Computed values

With MGGAC, we obtain for the (110) surface of Fe2AlSi [P4/mmm] (3.9 Å film) a density of states N(E) averaged over approximately EF ± 0.2 eV of 0.546 states/eV per atom and a largest single-site spin moment (m_max) of 2.656 μ_B. Calculations on the (100) surface of ZrNbN [P4/nmm] (6.6 Å film) with PBEsol yield a work function Φ of 3.29 eV. Calculations on the (110) face of monoclinic CuNi₂ [C2/c] (slab thickness = 10.7 Å) with HSE06 (remark: doubtful: it includes the strain energy of another functional's geometry) yield an E_surf of 1.48 J/m^2. With TASK, we obtain for the point defect Re_Si in zinc-blende SiGe (1 in every 27 substituted) a M_tot per cell of 1 μ_B and a largest single-site spin moment (m_max) of 0.817 μ_B. Calculations on the neutral point defect V_Ba in monoclinic CrCuBaTe₃ [P2₁/m] (supercell of 24 atoms) with r²SCAN+rVV10 (remark: doubtful: the moment doesn't fit the electron count, so bands are partly filled on this k-mesh) yield a calculated ε(lowest unoccupied) − ε(highest occupied) of 0.000 eV. With r²SCAN+rVV10, we obtain for the (001) face of tetragonal Ni₈Sb [I4/mmm] (slab thickness = 5.4 Å) (remark: doubtful) a density of states N(E) averaged over approximately EF ± 0.2 eV of 1.069 states/eV per atom and a degree of spin polarisation around EF of -73.37 %. Calculations on the (11-20) face of rhombohedral Al₃Ga₂As₂Sb₃ [R3m] (slab thickness = 8.4 Å) with HSE12s yield a VBM depth below vacuum of 5.31 eV. Calculations on the point defect Al_Ti in tetragonal TiBaN₂ [P4/nmm] (1 in every 8 substituted) with r2SCAN yield a length of lattice vector a of 3.964 Å, a lattice constant c of 8.069 Å, an average nearest-neighbor distance at the doped site of 1.893 Å and a ΔV_atom/V_atom of -0.698 %. With HISS, we obtain for the (111) face of ceria (CeO₂) (slab thickness = 9.3 Å) an E_vac − E_CBM of 3.58 eV. In experiments on CeO2 (Fm-3m), the electron affinity is 4 eV (from conduction band minimum versus vacuum). Calculations on Ru substituting for Bi in SrBi2O6 [P-31m] (1 in 6) with TM yield an energy of substitution of 0.03 eV. With rev-vdW-DF2, we obtain for orthorhombic AlInSeS [Pnma] a V/N of 25.3 Å^3/atom. Calculations on the point defect Fe_Mo (site 1 of 2) in tetragonal Ir₂Mo₅Nb [P-4m2] (1 in every 20 substituted) with r2SCAN yield a density of states N(E) averaged over approximately EF ± 0.4 eV of 0.952 states/eV per atom, a degree of spin polarisation around EF of -3.07 %, a M_tot per cell of 2.765 μ_B and a largest single-site spin moment (m_max) of 2.968 μ_B. Calculations on B1 USb with LDA yield a magnetic moment per atom of 1.25 Bohr magnetons per atom. With LDA, we obtain for the (010) surface of Ta5Mo3 [C2/m] (8.0 Å film) a work function Φ of 3.64 eV. Calculations on the neutral point defect V_In in monoclinic GaInScN₃ [Cc] (36-atom supercell, referenced to the pure elements) with PET-OMat-S (machine-learned potential) yield a defect formation energy of 5.90 eV. With r2SCAN, we obtain for orthorhombic Sn₃Ti₃Zr₂Hf [Amm2] an E_form of -0.47 eV per atom.